* monoclinic Al1 Na1 O8 Si3 (Pc): r²SCAN electron effective mass perpendicular to the bc plane 0.50 mₑ, effective electron mass in the c direction 0.51 mₑ, m_e*[010] 0.52 mₑ
* orthorhombic O3 Rh1 Y1 (Pnma): r²SCAN conduction-band effective mass along a 1.9 mₑ, effective electron mass in the c direction 2.0 mₑ
* orthorhombic B2 Hf1 Ni5 O10 (Pnma): r²SCAN+U m_e*[010] 3.0 mₑ, conduction-band effective mass along a 49 mₑ
* monoclinic Cu1 F6 Mg1 Na2 (P21/c): r²SCAN m_e*[010] 7.2 mₑ, electron effective mass at 7° from the c axis 7.6 mₑ, electron effective mass at 7° from the normal to the bc plane 12 mₑ
* monoclinic C6H4N2O (P21/c): r²SCAN+rVV10 m_e*[010] 4.6 mₑ, effective electron mass in the c direction 7.3 mₑ, conduction-band effective mass along a 28 mₑ
* tetragonal Be1 Ga2 Te4 (I-4): r²SCAN+rVV10 ab-plane effective electron mass 0.32 mₑ, effective electron mass in the c direction 1.1 mₑ
* rhombohedral Ac1 Na3 S3 (R-3): r²SCAN+rVV10 ab-plane effective electron mass 0.40 mₑ, effective electron mass in the c direction 0.34 mₑ
* monoclinic Cd1 Cl8 H2 Mn1 (C2/m): r²SCAN+U+rVV10 effective electron mass in the c direction 2.3 mₑ, m_e*[010] 3.4 mₑ, electron effective mass perpendicular to the bc plane 36 mₑ
* triclinic C11H11N3O7 (P-1): r²SCAN+rVV10 electron effective mass at 8° from the c axis 1.5 mₑ, electron effective mass at 8° from the normal to the bc plane 2.7 mₑ, electron effective mass at 4° from the normal to the ac plane 19 mₑ
* triclinic B2 Mo1 O9 Pr2 (P-1): r²SCAN electron effective mass at 19° from the normal to the ac plane 11 mₑ, electron effective mass at 14° from the a axis 29 mₑ
* orthorhombic Ba1 Ca1 O6 Sn2 (Pmn21): r²SCAN m_e*[010] 0.31 mₑ, conduction-band effective mass along a 0.35 mₑ, effective electron mass in the c direction 0.37 mₑ
* MgAl2TeS6 (C2/c): r²SCAN effective mass of electrons at an angle of 4° to [10−1] 0.52 mₑ, m_e*[010] 1.8 mₑ, electron effective mass at 29° from the normal to the ab plane 3.5 mₑ
* tetragonal Cr1 O7 Sb1 Sr3 (I4mm): r²SCAN+U ab-plane effective electron mass 0.55 mₑ, effective electron mass in the c direction 0.80 mₑ
* rhombohedral S8 Sc3 Tl3 U1 (R-3m): r²SCAN+rVV10 ab-plane effective electron mass 5.8 mₑ, effective electron mass in the c direction 22 mₑ
* monoclinic O8 Ti1 Zn4 Zr1 (C2/m): r²SCAN m_e*[010] 0.85 mₑ, effective mass of electrons at an angle of 8° to [10−1] 1.2 mₑ, effective mass of electrons at an angle of 27° to [101] 1.9 mₑ
* monoclinic Ac1 K3 Te6 U2 (C2/m): r²SCAN+rVV10 m_e*[010] 0.37 mₑ, electron effective mass at 3° from the a axis 0.39 mₑ, electron effective mass at 3° from the normal to the ab plane 0.66 mₑ